Computed values

Task: estimate the r²SCAN result for Mn2Co2Si [R-3m].
Answer: ρ 7.35 g/cm3, signed distance to the hull of all other phases (positive above) 115 meV atom⁻¹, atomization energy per atom 4.41 eV per atom and DOS at the Fermi level 0.40 per eV per atom

Q: What does r2SCAN+U give for orthorhombic CrAuF3 [Pmmn]?
A: The V/N is 13.6 Å3/atom.

Q: What does r²SCAN give for MgInGaO4 [R3m]?
A: The bulk modulus B is 169 GPa.

Task: estimate the r2SCAN+rVV10 result for PdAs2S4 [P3].
Answer: ρ 3.63 g/cm3, signed distance to the hull of all other phases (positive above) 76 meV atom⁻¹ and atomization energy per atom 3.45 eV per atom

Q: What does r2SCAN+U+rVV10 give for MnFeO2(OH) [Pnma]?
A: The total magnetic moment per atom is 0.00 μB/atom.

Task: estimate the r²SCAN result for tetragonal Co2YCaN2 [P-4m2].
Answer: bulk modulus B 128 GPa

Task: estimate the r²SCAN result for AgPtAuO2 [Cmc21].
Answer: V/N 13.5 Å3/atom

Task: estimate the HSE result for FeCr3N8 [P-6m2].
Answer: theoretical bandgap 0.60 eV

Q: What does HSE give for tetragonal AgLi2SiO4 [I-42m]?
A: The theoretical bandgap is 1.50 eV.

Q: What does r²SCAN give for trigonal W2ScN5 [P-3]?
A: The formation energy from the elements is -0.91 eV per atom.

Task: estimate the r2SCAN+rVV10 result for trigonal Sn3Zn11Ge4Sb2Te10(10-11) [P3m1].
Answer: specific surface energy 0.78 J/m²

Task: estimate the r2SCAN+U result for monoclinic Ni2BaCl6 [P2_1/c].
Answer: V/N 24.7 Å3/atom